Formula & Space group & expt. & Functional & Heat of formation [eV/atom] \\
\hline
LaF3 & Pm-3n & LaF3 (P-3c1): formation enthalpy = -1700 kJ/mol & r²SCAN & -4.39 \\